PW91 predicts that Cd3 Pb1 Se4 in No. 221 has a density of states within about 0.2 eV of the Fermi level of 0.156 states/eV per atom.
DFT (PBEsol) gives Al3GaO6 in R-3 (-1% biaxial strain in the (0001) plane) a volume of 9 Å³ per atom.
r2SCAN meta-GGA predicts that Hf1 O4 V1 in No. 4 (remark: doubtful: it includes the strain energy of another functional's geometry) has a formation energy of -3.2 eV per atom.
DFT-LDA predicts that Ba2 Cs1 I2 P1 in No. 187 (+1.12% shear strain between [0001] and [11-20]) has a hole mass (harmonic mean over directions) of 2.327 m_e, an energy relative to the unstrained cell of 0.254 meV/atom and a shear stress of 0.182 GPa.
DFT-LDA gives WTaC2 in P4/mmm a formation energy of -0.2 eV per atom.
DFT (PBE) gives Ag1 Au2 Cu1 Sn2 in No. 63 (-1.2% biaxial strain in the (001) plane) a lattice constant a of 13.38 Å, a lattice constant b of 5.865 Å, a lattice constant c of 6.023 Å, a density of 11.28 g/cm³, a mean distance to the nearest neighbour of 2.745 Å and a shortest distance from Sn to its first shell of neighbours of 2.752 Å.
SevenNet-l3i5 (machine-learned potential) gives SrHfO3 in R3m (at 10 GPa) a lowest optical phonon at the zone centre (negative if imaginary) of 52.53 cm⁻¹.
PET-MAD-S 1.6 (machine-learned potential) predicts that Al1 Cu1 Ga1 Se4 in No. 82 has a bulk modulus of 41 GPa.
SevenNet-0 (machine-learned potential) gives C7 Ge3 Sn2 in No. 156 (remark: doubtful: it relaxed to a cell whose proportions differ from the given one's by over 8%) a shear modulus (Hill average) of 29.13 GPa, a Young's modulus (Hill average) of 77.95 GPa, an elastic constant C11 of 188.0 GPa, an elastic constant C12 of 84.19 GPa, an elastic constant C13 of 40.13 GPa and an elastic constant C33 of 88.37 GPa.
rSCAN gives a sheet of Ga2Se2Te (on the lattice of Sb2Se2Te) (remark: doubtful) a work function of 6.2 eV.
DFT (PBE) predicts that Ge1 Si1 Ta1 in No. 123 (on the lattice of WGeSi) has a density of states within about 0.2 eV of the Fermi level of 0.250 states/eV per atom.
DFT (PBE) predicts that Pb1 S1 Se1 Sn1 in No. 25 has a bulk modulus of 40 GPa.